DFT results

crystal  symmetry  case  functional  remark  result
Si0.75Ge0.25(001) channel strained to Si with HfO2/SiO2 as gate dielectric  -  Si atom (bonded to 1 H at 1.55 Å, 2 Si at 2.36 to 2.38 Å and 1 P at 2.37 Å; bonded to the added H and P; 1.3 Å into the Si0.75Ge0.25 from the Si0.75Ge0.25/SiO2 interface at the channel's upper face) at P on Si's site with added H (charge 0; 1.9 Å into the Si0.75Ge0.25 from the Si0.75Ge0.25/SiO2 interface at the channel's upper face) in a stack  HSE06 ΔSCF  atoms' shifts narrowly missed their lab check; one small model of the interface; the alloy is an ordered stand-in; the frozen core made Si's shifts 12% too large in test molecules  ΔBE (Si 2p, same atom, with defect minus without) 0.39 eV
Si(001)–Si4O5N2 interface  -  Si atom (bonded to 1 H at 1.47 Å, 2 O at 1.61 to 1.62 Å and 1 N at 1.72 Å; 1.9 Å from the defect's centre; 4.6 Å into the amorphous Si4O5N2 from the other interface) at an O vacancy (charge +1; spin moment 1 μB; 4.7 Å into the amorphous Si4O5N2 from the interface) in a stack  PBEsol ΔSCF on HSE06 geometries  atoms' shifts narrowly missed their lab check; one small model of the interface; the mean of any spin-split line; atoms move off their sites; a bond of the stack has broken; the frozen core made Si's shifts 12% too large in test molecules  ΔBE (Si 2p, same atom, with defect minus without) -0.68 eV
Si(001)–Si3N4 interface  -  Si atom (bonded to 3 N at 1.72 to 1.86 Å and 1 Si at 2.46 Å; 3.5 Å from the defect's centre; 0.3 Å into the amorphous Si3N4 from the interface) at interstitial H (charge +1; 0.4 Å into the Si from the interface) in a stack  PBEsol ΔSCF on HSE06 geometries  atoms' shifts narrowly missed their lab check; one small model of the interface; the frozen core made Si's shifts 12% too large in test molecules; includes this model's interface dipole  silicon 2p core-electron binding energy relative to its average inside the Si with the defect absent 2.01 eV; silicon 2p chemical shift excluding final-state screening, referred to the average photoemission line inside the Si without the defect 1.37 eV; contribution of final-state effects to ΔEB(Si 2p), measured from the mean EB inside the Si without the defect 0.64 eV
o-Hf0.5Zr0.5O2(100) on a-SiO2  -  Si atom (bonded to 4 O at 1.58 to 1.70 Å; 4.7 Å from the defect's centre; 1.0 Å into the amorphous SiO2 from the interface) at an O vacancy with added 2 H (charge +4; 0.4 Å into the amorphous SiO2 from the interface) in a stack  HSE06 ΔSCF  atoms' shifts narrowly missed their lab check; one small model of the interface; the alloy is an ordered stand-in; the passivant doesn't stay bonded at the defect; the frozen core made Si's shifts 12% too large in test molecules  Si 2p core-electron binding energy shift (ΔCEBE), zeroed at the interior average of the amorphous SiO2 film without the defect 1.06 eV
Si(110)–SiO2 interface  -  Si atom (bonded to 3 Si at 2.33 to 2.38 Å; 2.1 Å from the defect's centre; 3.0 Å into the Si from the interface) at a Si vacancy (charge -2; 2.9 Å into the Si from the interface) in a stack  r²SCAN ΔSCF on HSE06 geometries  atoms' shifts narrowly missed their lab check; one small model of the interface; the frozen core made Si's shifts 12% too large in test molecules  ΔBE (Si 2p, same atom, with defect minus without) -1.31 eV
Si0.5Ge0.5(001) channel strained to Si with HfO2/SiO2 as gate dielectric  -  Si atom (bonded to 3 O at 1.62 to 1.67 Å and 1 Si at 2.50 Å; 1.4 Å from the defect's centre; 2.4 Å into the amorphous SiO2 from the Si0.5Ge0.5/SiO2 interface at the channel's upper face) at an O vacancy (charge 0; 2.3 Å into the amorphous SiO2 from the Si0.5Ge0.5/SiO2 interface at the channel's upper face) in a stack  r²SCAN ΔSCF on HSE06 geometries  atoms' shifts narrowly missed their lab check; one small model of the interface; the alloy is an ordered stand-in; the frozen core made Si's shifts 12% too large in test molecules  ΔBE (Si 2p, same atom, with defect minus without) -0.77 eV
monoclinic HfO2  #14  Hf-site W paired with Hf-site Si (WHf–SiHf), charge +2, atom: Si with 4 O at 1.64 to 1.72 Å, part of the defect  HSE06 ΔSCF on r²SCAN geometries  such values missed their lab check; the frozen core may make Si's shifts 10 to 20% too large  ΔEB(Si 2p) relative to Si_Hf (q = 0) 0.25 eV
ZrO2/SiO2/Si(001)  -  Si atom (bonded to 1 H at 1.48 Å, 2 O at 1.62 to 1.63 Å and 1 Si at 2.38 Å; bonded to the added H; 0.2 Å into the amorphous SiO2 from the Si/SiO2 interface at the channel's upper face) at interstitial H (charge 0; spin moment 1 μB; 1.3 Å into the amorphous SiO2 from the Si/SiO2 interface at the channel's upper face) in a stack  PBEsol ΔSCF on HSE06 geometries  atoms' shifts narrowly missed their lab check; one small model of the interface; the mean of any spin-split line; the frozen core made Si's shifts 12% too large in test molecules  ΔBE (Si 2p, same atom, with defect minus without) 0.22 eV
SiO2 on (110)-oriented Si0.75Ge0.25 strained to match the silicon lattice  -  Si atom (bonded to 4 O at 1.59 to 1.63 Å; 3.4 Å from the defect's centre; 2.5 Å into the amorphous SiO2 from the interface) at interstitial H (charge -1; 0.1 Å into the Si0.75Ge0.25 from the interface) in a stack  PBEsol ΔSCF on HSE06 geometries  atoms' shifts narrowly missed their lab check; one small model of the interface; the frozen core made Si's shifts 12% too large in test molecules; includes this model's interface dipole  Si 2p core-level shift relative to the mean binding energy inside defect-free Si0.75Ge0.25 2.51 eV; initial-state contribution to the Si 2p core-level shift relative to the mean line position inside defect-free Si0.75Ge0.25 0.54 eV; final-state contribution to the Si 2p binding-energy shift relative to the mean line inside defect-free Si0.75Ge0.25 1.97 eV
bixbyite In2O3  Ia-3  Si on In's site next to Zn on In's site, charge 0, on the In site with 6 O at 2.13 to 2.23 Å, atom: Si with 4 O at 1.65 to 1.70 Å, part of the defect  PBEsol ΔSCF on r²SCAN geometries  such values missed their lab check; the frozen core may make Si's shifts 10 to 20% too large  ΔEB(Si 2p) relative to Si_In (q = +1) -0.87 eV
amorphous Al2O3 film on amorphous SiO2  -  Si atom (bonded to 4 O at 1.56 to 1.77 Å; 2.6 Å from the defect's centre; 3.9 Å into the amorphous SiO2 from the interface) at an O vacancy (charge +2; 4.8 Å into the amorphous SiO2 from the interface) in a stack  HSE06 ΔSCF  atoms' shifts narrowly missed their lab check; one small model of the interface; atoms move off their sites; the frozen core made Si's shifts 12% too large in test molecules  Si 2p core-electron binding energy shift (ΔCEBE), zeroed at the interior average of the amorphous SiO2 film without the defect 1.72 eV
amorphous InGaZnO4 capped with amorphous SiO2 (model no. 2)  -  Si atom (bonded to 3 O at 1.59 Å and 1 H at 1.64 Å; bonded to the added H; 5.7 Å into the amorphous SiO2 from the interface) at an O vacancy with added H (charge +1; 5.7 Å into the amorphous SiO2 from the interface) in a stack  PBEsol ΔSCF on HSE06 geometries  atoms' shifts narrowly missed their lab check; one small model of the interface; a final state kept from drawing electrons into an empty level; the frozen core made Si's shifts 12% too large in test molecules  ΔBE (Si 2p, same atom, with defect minus without) 1.42 eV; Si 2p ΔBE, initial-state part (with defect minus without, same atom) 1.75 eV; Si 2p chemical shift due to final-state effects, relative to the same atom in the defect-free system -0.33 eV
SiO2 on 4H-SiC(11-20)  -  Si atom (bonded to 1 N at 1.76 Å, 1 O at 1.79 Å and 2 C at 1.80 to 1.82 Å; bonded to the added N; 0.9 Å into the 4H-SiC from the interface) at N on C's site with added H (charge +2; 0.5 Å into the 4H-SiC from the interface) in a stack  PBEsol ΔSCF on HSE06 geometries  atoms' shifts narrowly missed their lab check; one small model of the interface; the frozen core made Si's shifts 12% too large in test molecules  ΔBE (Si 2p, same atom, with defect minus without) 2.29 eV; Si 2p ΔBE, initial-state part (with defect minus without, same atom) 2.30 eV; Si 2p chemical shift due to final-state effects, relative to the same atom in the defect-free system -0.01 eV
rhombohedral LaAlO3  -  Al vacancy paired with Al-site Si (VAl–SiAl), charge -2, atom: Si with 6 O at 1.71 to 1.84 Å, part of the defect  HSE06 ΔSCF on r²SCAN geometries  such values missed their lab check; the frozen core may make Si's shifts 10 to 20% too large  ΔEB(Si 2p) relative to Si_Al (q = +1) -0.55 eV
HfO2 on Si(001)  -  Si atom (bonded to 1 H at 1.51 Å, 1 O at 1.65 Å and 2 Si at 2.39 to 2.42 Å; bonded to the added H; 0.1 Å into the Si from the interface) at an O vacancy with added 2 H (charge 0; at the interface) in a stack  r²SCAN ΔSCF on HSE06 geometries  atoms' shifts narrowly missed their lab check; one small model of the interface; the frozen core made Si's shifts 12% too large in test molecules  ΔBE (Si 2p, same atom, with defect minus without) -0.61 eV
HfO2/SiO2/Si(001)  -  Si atom (bonded to 4 Si at 2.36 to 2.38 Å; 5.6 Å from the defect's centre; 1.7 Å into the Si from the Si/SiO2 interface at the channel's upper face) at interstitial H (charge 0; spin moment 1 μB; 1.4 Å into the amorphous SiO2 from the Si/SiO2 interface at the channel's upper face) in a stack  r²SCAN ΔSCF on HSE06 geometries  atoms' shifts narrowly missed their lab check; one small model of the interface; the mean of any spin-split line; the frozen core made Si's shifts 12% too large in test molecules  ΔBE (Si 2p, same atom, with defect minus without) -0.01 eV